DFT results

* TeS3O8 (C2): SCAN+rVV10 (remark: doubtful: it includes the strain energy of another functional's geometry) heat of formation -1.15 eV atom⁻¹